Simulation summary

According to PBEsol ΔSCF on r2SCAN+rVV10 geometries, an O atom (bonded to H and C, and to Si of the surface) of intact adsorbed tBuOH on bare CoSi2(111), ending in a Si-Co-Si trilayer (coverage 0.91 per nm²) (remark: not checked against measurements) has a core-level O 1s binding-energy shift (relative to O bonded to H and C in gaseous tBuOH, after adding the adsorbate-free surface's work function) of 0.33 eV.
According to r2SCAN + transition-state theory, hydrogen interstitial defect in amorphous In-Ga-Sn oxide of metal composition In:Ga:Sn = 4:1:1 (155-atom model no. 2) (remark: a learned potential made the glass; the activation energy is too high, to judge by measurements on In-Ga-Zn oxides) has an E_a(D) of the defect (q = +1, 100–400 °C) of 1.13 eV and a log₁₀(D₀ / cm² s⁻¹) for charge state +1, 100–400 °C of -2.1.
At the r2SCAN+rVV10 level, the band of the Ru-O stretch of O bonded to Mo and Ru (one mode per cell) at the reacting site after the step MoO2Cl* → MoO2* + Cl* (earlier: MoO2Cl2 dissociates at its bond to Cl) on clean Ru(0001) (supercell cross-section 1.0 nm²) (remark: such values missed their lab check in r2SCAN+rVV10; the product may have lower forms) shows a harmonic vibrational wavenumber ν̃ of 392 1/cm.
According to LAK with a full core hole on r2SCAN geometries, an O atom (neighbours In at 2.05 Å (which has 5 O), In at 2.07 Å (5 O), In at 2.09 Å (6 O)) in In2O3 with an amorphous structure (quenched sample no. 6, free of defects, convolved with a 1 eV broadening function, energies calibrated on the observed peak of ZnO) (remark: such values missed their lab check; a learned potential made the glass) has an O K-edge XANES onset energy at σ = 0.25 Mb of 531.41 eV, an O K-edge absorption centroid position in the 528–548 eV window of 538.52 eV, an E_peak (O K-edge XAS, peak 1 of 3) of 533.4 eV, an E_peak (O K-edge XAS, 2nd of 3 peaks) of 539.8 eV and an O K-edge absorption peak energy (3rd of 3 peaks) of 546.0 eV.
At the r²SCAN level, a Pt-on-Hf substitution (PtHf) in HfZrO4 [P21] (alloy with ordered site occupancies) (remark: the spin is unsure) shows a Pt local moment for q = +2 (PAW sphere) of 0.59 μB and a Pt local moment for q = -1 (PAW sphere) of 0.62 μB.
According to r²SCAN, an Al–N defect pair (AlC–NC) in diamond (C) (most stable geometry for each charge state) has a relaxation volume for q = +1, E_F at the VBM of 9.6 Å3, a relaxation volume in charge state +1 with the Fermi level at the conduction band minimum of 10.4 Å3, a lowest (most negative or least positive) strain derivative of the formation energy among defect orientations, (001) biaxial tension, charge state +1, Fermi level at the valence band maximum of -520 meV/%, a biaxial strain coefficient of the defect formation energy ((001) plane, tensile positive), highest value over all orientations, charge state +1, Fermi energy at the valence-band edge of -462 meV/%, a dE_f/dε for uniaxial stress ∥ [110] (ε > 0 in tension, q = +1, E_F = E_VBM, min. over orientations) of -277 meV/% and a max. dE_f/dε over orientations (uniaxial stress ∥ [110], tensile ε > 0, q = +1, E_F = E_VBM) of -211 meV/%.
According to r2SCAN-D4//ωB97X-D3(BJ), the gas-phase dissociation MnCp(CO)(PF3) → Mn(CO)(PF3) + Cp (remark: not checked against measurements; a ground state's spin is unsure) has a BDE(0 K) of 3.77 eV.
At the r²SCAN level, an O atom (bonded to 4 Zn; 3.02 Å from the defect) at an O vacancy with one H 3.7 Å away (charge -1; as H on metal; the missing O was bonded to 4 Zn; the metals nearest to the vacant site are Zn at 1.3 Å, Zn at 1.7 Å, Zn at 1.7 Å, Zn at 2.8 Å and In at 3.3 Å) in amorphous In-Zn-O with In:Zn = 1:3 (remark: such values missed their lab check; a learned potential made the glass; it may ionize in a larger cell; metals trap two of the electrons, and in HSE06 such forms are almost never as stable as charge +1; includes a lasting rearrangement of the glass) shows a C_Q (e²qQ/h) of ¹⁷O of 2.64 MHz and an asymmetry η_Q of the quadrupole coupling tensor of 0.85.
At the HSE06 on r2SCAN geometries level, a Zn atom (bonded to 4 O; 3.17 Å from the defect) at an O vacancy (charge +2; the missing O was bonded to 1 Ga and 3 Zn; nearest metals Ga at 2.1 Å, Zn at 2.3 Å, Zn at 2.4 Å, Zn at 2.5 Å and Zn at 3.2 Å) in amorphous Ga-Zn-O with Ga:Zn = 1:2 (remark: such values missed their lab check; a learned potential made the glass) shows a ⁶⁷Zn NMR quadrupolar coupling parameter C_Q of -17.4 MHz.
At the HSE06 ΔSCF on r2SCAN+rVV10 geometries level, a surface O atom (bonded to 3 Al, and to N of the adsorbate; 0.2 Å below the adsorbate-free surface's top heavy atom) beside intact adsorbed NH on bare α-Al2O3 (0001) substrate (adsorbed at an areal density of 0.73/nm²) shows an E_B(O 1s) (adsorbate-free surface E_vac = 0, calibrated to one experimental line) of 537.13 eV and an O 1s chemical shift referenced to the substrate's own O 1s line of 1.89 eV.
According to r²SCAN, an In atom (bonded to 6 O; 2.66 Å from the defect) at interstitial H (charge +1; as a hydroxyl; nearest metals In at 2.6 Å, In at 2.7 Å, In at 2.7 Å, Zn at 2.9 Å and Ga at 2.9 Å) in amorphous indium gallium zinc oxide with an atomic ratio of In:Ga:Zn = 5:1:6 (remark: not checked against measurements; a learned potential made the glass; includes a lasting rearrangement of the glass; without the cell's charged background, about 0.2 eV higher per unit of positive charge; with the core hole its sign may differ) has an initial-state In 1s core-level binding energy shift relative to the In average in the defect-free film of -0.03 eV and a defect-induced initial-state shift in the In 1s binding energy of the same atom of 0.35 eV.
According to LAK with a full core hole on r2SCAN geometries, an O atom (neighbours In at 2.08 Å (which has 6 O), In at 2.12 Å (6 O), In at 2.19 Å (6 O)) in amorphous In-Ga-O with In:Ga = 2:1 (quenched sample no. 8, free of defects, convolved with a 1 eV broadening function, energies calibrated on the observed peak of ZnO) (remark: not checked against measurements; a learned potential made the glass) has an O K-edge absorption cross section at the 1st of 3 peaks of 1.00 Mb, an O K-edge absorption cross section at the 2nd of 3 peaks of 0.80 Mb and an O K-edge XAS peak height (absolute cross section, 3rd of 3 peaks) of 0.40 Mb.
According to r2SCAN+rVV10, the Au interstitial (Au_i) in α-As2Se3 has a nearest-neighbor Au-Se distance (charge state +3) of 2.54 Å, a nearest-neighbor Au-Se distance (charge state +2) of 2.55 Å, a nearest-neighbor Au-As distance (charge state +1) of 2.40 Å and a nearest-neighbor Au-As distance (charge state -1) of 2.39 Å.
At the ωB97X-D3(BJ) level, the vapor-phase protonolysis of V(N(CH3)2)4 with CH3OH, yielding V(N(CH3)2)3(CH3O) + HN(CH3)2 shows a reaction entropy change ΔS at 298 K and a pressure of 1 bar of 29.4 J/(mol K) and a change in zero-point energy on reaction of 2.9 kJ mol⁻¹.
At the PBE0-D3(BJ)//ωB97X-D3(BJ) level, gaseous TeMe(OtBu) (name: (tert-butoxo)(methyl)tellurium) (remark: not checked against measurements) shows a vertical ionisation energy (VIE) of 7.68 eV, an adiabatic ionisation energy of 7.36 eV, an EA_adiab of 0.60 eV and a vertical detachment energy of the anion of 1.67 eV.
At the HSE06 on r2SCAN geometries level, a Ga atom (bonded to 5 O at 1.87 to 2.14 Å) in amorphous Ga-Zn-O with Ga:Zn = 2:1 (defect-free quenched configuration #5) (remark: such values missed their lab check; a learned potential made the glass) shows a NQCC C_Q for Ga-71 of 13.7 MHz.
At the DD-RSH-CAM level, a P-on-Al substitution (PAl) in InAl3As4 [P-43m] (alloy with ordered site occupancies) (remark: a charge may not be stable) shows a transition level ε(1−/2−) measured from the VBM of 2.15 eV and a transition level ε(1−/2−) measured down from the CBM of 0.11 eV.
At the r²SCAN level, B on Ga's site at the threading screw (c-type) dislocation in GaN [P63mc] (Burgers vector [0001], line along [0001], lowest core structure found, one defect per 10.4 Å of line) (remark: not checked against measurements) shows an ε(+2/0) − E_VBM,bulk at the core of 1.26 eV and an ε(0/-2) − E_VBM,bulk at the core of 2.16 eV.
At the r2SCAN ΔSCF on r2SCAN+rVV10 geometries level, an F atom (bonded to Si of the surface; F-surface Si 1.57 Å) of the adsorbed product of the step WF5* → WF4* + F* (earlier: WF6 dissociates at its bond to F) on bare β-Si3N4(0001) (coverage 0.67 per nm²) (remark: not checked against measurements; the surface is metastable, as it has a lower form; the product may have lower forms) shows an E_B(F 1s) − E_B(F 1s, F bonded to W in WF6 gas) of -2.54 eV, an initial-state term of ΔE_B(F 1s) relative to F attached to W in WF6 gas of -2.12 eV and a final-state contribution to the F 1s core-level shift relative to F bonded to W in gas-phase WF6 of -0.42 eV.
According to PBEsol on rescaled r2SCAN geometries, an unsupported (001) film with a thickness of 1.17 nm, made of TaAs [I41md] (non-symmetric slab, 8 layers of atoms, tantalum-terminated upper face decorated with ordered oxygen adatoms (8.4 nm⁻²), at 300 K, current parallel to the less resistive <100> axis in the film plane) (remark: not checked against measurements) has a ballistic conductance divided by width (G_b/W) of 4.93 G₀/nm, a conductance per unit cross-section in the ballistic limit of 0.328 ×10¹⁵ S/m², a per-area ballistic conductance ratio (G/A)/(G/A)_bulk of 8.10 and a conductivity ratio σ/σ_bulk assuming equal, constant relaxation times of 7.78.
At the r²SCAN level, BaSnO3 [Pm-3m] (cubic perovskite, ideal tensile test along [111], cell free to relax under zero stress in the other components) (remark: past the first instability in r2SCAN) shows a tensile stress (true) at 27.5% extension of 37.3 GPa, a tensile stress (true) at 30% extension of 37.9 GPa, a tensile stress (true) at 32.5% extension of 38.6 GPa, a tensile stress (true) at 35% extension of 38.9 GPa, a tensile stress (true) at 37.5% extension of 38.5 GPa and a tensile stress (true) at 40% extension of 37.4 GPa.
According to GGA-PBEsol, the band of the bend of OH bonded to two Ir (mixed with the skeletal bend at CH bonded to two C and Ru; the lower in wavenumber of 2 such; one mode per cell) at the reacting site after the step Ru(EtCp)2 → C14H17Ru* + H* (Ru(EtCp)2 dissociates at a C-H bond of an ethyl's CH3) on Ir(111) covered by a quarter monolayer of fcc-hollow O in a (2×2) structure (supercell cross-section 1.0 nm²) (remark: such values missed their lab check in r2SCAN+rVV10; the product may have lower forms) has a harmonic vibrational wavenumber ν̃ of 636 1/cm.
According to BEEF-vdW on rev-vdW-DF2 geometries, an ordered monolayer of the alkyne C10H18 (R-C≡CH → RCC* + ½ H2, R = octyl) on pristine RuAl(110) (3.99 × 10¹⁴ molecules/cm², 1 per cell) (remark: not checked against measurements; r2SCAN+rVV10's magnetism here may be an artefact) has a SAM formation energy per molecule vs the unfunctionalized surface and gas-phase precursor (negative if exothermic) of -2.30 eV and a work function of the bare surface of 4.91 eV.
According to r²SCAN, interstitial O (O_i) in monoclinic ZrO2 (total spin moment of 1 μB in the -1 charge state and 0 μB in the -2 charge state) (remark: one charge is never the lowest (negative U); this method missed its lab check) has a transition level ε(1−/2−) measured from the VBM of 1.33 eV and a transition level ε(1−/2−) measured down from the CBM of 2.82 eV.